NiAgCu₄ (10-10) (P-3m1), 9.0 Å film / HISS (remark: doubtful: it includes the strain energy of another functional's geometry) / specific surface energy 0.99 J/m²
Hf₂TiSSe₅ (P3m1), substitutional chlorine impurity at the sulfur site, 1 in 4 / PET-OMat-S+D3(BJ) (machine-learned potential) / substitution energy E_sub -0.24 eV
ZrSHBr, neutral Br vacancy in a sheet, 48-atom cell / DFT-r2SCAN (remark: doubtful) / conduction band minimum below the vacuum level 5.49 eV
WNiSi, (001) film, about 10 Å thick (on the ordered crystal's own axes), with Mo for the outermost W / HSEsol / calculated E_gap 0.00 eV
SrPd₂ZnAl (I-4m2) / r²SCAN+D3(BJ)-ATM / calculated E_gap 0.00 eV
Ga₃PAs₂ (110) (Cmc2₁), 11.6 Å film / r²SCAN+SOC / valence band maximum below the vacuum level 5.30 eV
WC-type NbN, substitutional germanium impurity at the niobium site, 1 in 18 / DFT-PBEsol / substitution energy E_sub 4.49 eV
Nb2W (I4/mmm), (001) surface, 19.4 Å film / r²SCAN+SOC / calculated E_gap 0.00 eV
ordered GaP₀.₅Sb₀.₅ (P1), neutral gallium vacancy (site 3 of 4), 32-atom cell / DFT (LDA) / calculated energy separation between the highest filled and lowest empty states 0.000 eV
Cd₂HgSSe₂ (100) (I-4m2), 6.4 Å film / DFT-r2SCAN / valence band maximum below the vacuum level 5.73 eV
PdCu₃ (100) (I4/mmm), 5.5 Å film / DFT-PBEsol / calculated E_gap 0.00 eV [experimental value: bulk PdCu3 (Fm-3m): band gap 0 eV (a metal, no gap)]
RuPt₄ (I4/m), neutral hydrogen at an interstitial site, 30-atom cell / DFT-PBEsol / electronic DOS in a window of about ±0.4 eV centered on the Fermi energy 1.286 states/eV per atom
Pt₄Cu₅Ge (P-1) / DFT-r2SCAN / electronic DOS in a window of about ±0.4 eV centered on the Fermi energy 0.321 states/eV per atom
Heusler DyAg₂In, neutral dysprosium vacancy, 32-atom cell, from the pure elements / PET-OMat-S (machine-learned potential) / defect formation energy 2.05 eV
CsCaSbCl₆ (11-20) (P312), 10.5 Å film / DFT-r2SCAN / valence band maximum below the vacuum level 6.96 eV
CsRbPdH₄ (I-4m2) / DFT-HSE06 (remark: doubtful) / orientationally averaged effective hole mass (harmonic average) 7.391 m_e